Computed values

Calculations on KCu₂NbSe₄ (Ama2) with r2SCAN+rVV10 yield a net magnetic moment μ of 0.00 Bohr magnetons per atom.

Calculations on ScRh₂Cu (Fm-3m) with r2SCAN yield a net magnetic moment μ of 0.00 Bohr magnetons per atom.

With r2SCAN+rVV10, we obtain for Na₂ZnGeSe₄ (I-4) a net magnetic moment μ of 0.00 Bohr magnetons per atom.

With r2SCAN+rVV10, we obtain for KPb₂Br₅ (I4/mcm) a net magnetic moment μ of 0.00 Bohr magnetons per atom.

With r2SCAN+rVV10, we obtain for BiAs₃ (R-3m) a net magnetic moment μ of 0.00 Bohr magnetons per atom.

Calculations on NaLiTe (Pnma) with PBE yield a net magnetic moment μ of 0.00 Bohr magnetons per atom.

With r2SCAN, we obtain for ordered Sc₀.₇₅Al₀.₂₅N (Cmmm) a net magnetic moment μ of 0.00 Bohr magnetons per atom.

Calculations on NaMnO2 (Cmc21) with r2SCAN+U+rVV10 yield a net magnetic moment μ of 0.00 Bohr magnetons per atom.